## an O vacancy with added 2 F near the interface of amorphous HfO2 on amorphous InGaZnO4, 6.3 Å into the amorphous InGaZnO4 from interface 1
r²SCAN results
remark: one site in one model; a nearby site is lower; a lower state of another sort isn't counted; a lower structure may be missing; not checked against measurements
binding energy (positive if bound) relative to 2 separate atoms of interstitial F 5.0 Å into the amorphous InGaZnO4 (Fermi level at the VBM of amorphous InGaZnO4): 2.53 eV
binding energy (positive if bound) relative to 2 separate atoms of interstitial F 5.0 Å into the amorphous InGaZnO4 (Fermi level at mid-gap of amorphous InGaZnO4): 2.53 eV
binding energy (positive if bound) relative to 2 separate atoms of interstitial F 5.0 Å into the amorphous InGaZnO4 (Fermi level at the CBM of amorphous InGaZnO4): 2.53 eV